{"formula": "wurtzite GaN", "sg": "P63mc", "case": "Ca on Ga's site next to a vacancy of Ga, net spin 1 μB at charge -1 and 2 μB at charge -2, in a metastable form at charge -2", "xc": "DD-r2SCAN", "remark": "one charge is never the lowest (negative U); the pair isn't bound at some charges", "double acceptor level (−2/−1) above E_v [eV]": 3.28, "double acceptor level (−2/−1) below E_c [eV]": 0.41}
{"formula": "θ-Al2O3", "case": "H interstitial, spin-polarized, total moment 0 μB at charge state +1 and 1 μB at charge state 0", "xc": "HSE06 hybrid DFT", "remark": "one charge is never the lowest (negative U)", "donor level (0/+1) above E_v [eV]": 5.42, "donor level (0/+1) below E_c [eV]": 1.16}